Compound, Symmetry, Case, Theory, Remark, Result
cubic Al8SbAs7, F-43m, "Si_As, an ordered alloy, on the 4b site with 4 Al neighbours at a mean 2.48 Å", DD-RSH-CAM, this method missed its lab check, "maximum stable charge state, q_max 0.00 e; minimum stable charge q_min -1 e"
clean rutile SnO2(110), -, "ordered monolayer of the sulfonic acid C10H5F17O3S (R-SO3H → RSO3* + H*, R = 1H,1H,2H,2H-perfluorodecyl, H* on a surface anion), 3.11 molecules per nm², 2 per cell", optB88-vdW on rev-vdW-DF2 geometries, this kind of calculation missed its lab check; sensitive to the slab's thickness; such changes were mostly too negative, "work function shift ΔΦ on coating (vacuum-level step, excluding band bending) 0.09 eV"